According to r²SCAN+rVV10, AgBi5Te2 [R3m] has a net magnetic moment of 0.0 μB per atom.
According to r²SCAN with the gap of HSE06, with independent particles, AgNbO3 [R-3] has a film's extinction coefficient k at 193 nm of 0.94 and a film's refractive index n at 193 nm of 2.30.
At the r2SCAN level, the (310) surface of Ca4YO5 [I4/m] shows a work function of 3.1 eV.
At the r²SCAN+U level, ThTiO4 [#141] shows a volume of 15 Å³ per atom.
At the rev-vdW-DF2 level, BaIn2Se2 [#166] shows a volume of 32 Å³ per atom.
At the the Boltzmann equation for a metal (on r²SCAN's electron-phonon coupling, with PBEsol's spin-orbit correction) level, Ta2WMo3 [#164] shows a mean free path of electrons at 300 K of 19.0 nm, a phonon-limited resistivity at 300 K in r2SCAN, with any correction for spin-orbit coupling of 4.76 μΩ cm, a resistivity at 300 K of a square wire 8 nm wide in r2SCAN, with any correction for spin-orbit coupling of 13.6 μΩ cm, a Drude lifetime of the electrons at 300 K in r2SCAN, with any correction for spin-orbit coupling of 20.1 fs, a ratio of the highest to the lowest resistivity by direction in r2SCAN, with any correction for spin-orbit coupling of 1.09 and a phonon-limited resistivity at 300 K along the best direction in r2SCAN, with any correction for spin-orbit coupling of 4.63 μΩ cm.
At the HSE06 level, In3AlGeSiAs4 [#31] shows a calculated least direct gap of 1.09 eV.
According to r2SCAN, a (103)-oriented surface of CuCo2O4 [#141] (remark: may be polar) has a surface energy of 1.6 J/m².
According to HSE06, ZnHfN2 [#33] has a volume of 13 Å³ per atom.
At the r2SCAN level, TlP [P212121] shows a net magnetic moment of 0.0 μB per atom.
According to r²SCAN+rVV10, NaInCl2 [#8] has a net magnetic moment of 0.0 μB per atom.
At the HSE06, without spin-orbit coupling level, ZnBeO2 [#33] (wavelength: 193, thickness: 1200, diameter: 40, bias: 3, gap: HSE06, bands: semilocal) shows a calculated band gap in the photodiode of 4.79 eV.
According to r2SCAN, K4TeO5 [P-1] has a density-of-states mass of the electrons of 0.50 mₑ, a density-of-states mass of the holes of 8.41 mₑ, an electrons' least distance to the next band, among the states near their edge of 1.63 eV, an electron mass in the lightest direction of 0.46 mₑ, an electron mass in the heaviest direction of 0.57 mₑ and a distance from the electrons' edge to the other spin's of 0.00 eV.
At the an optimally tuned hybrid (PBE-based) level, ZnSi7P2 [I-4m2] shows a tuned share of exact exchange at short range of 23.3 % and a spread of the Wannier function that it's tuned on of 2.01 Å².
At the r2SCAN level, ZrCoBi [F-43m] shows a bulk modulus of 131 GPa.
At the DD-r²SCANH with spin-orbit coupling level, SrCaO2 [#123] shows a calculated band gap of 6.3 eV.